DFT results

compound & symmetry & case & method & net spin on all the C atoms [electrons] & net spin on all the O atoms [electrons] & net spin on all the Sc atoms [electrons] & net spin on all the Si atoms [electrons] \\
\hline
4H-SiC & P63mc & O on C's site next to Sc on Si's site, 4H polytype, charge 0, spin 1/2, on the hexagonal site of C and the quasi-cubic site of Si, about C1 symmetry & DD-PBE0 on HSE06 geometries & 0.21 & 0.10 & 0.10 & 0.60 \\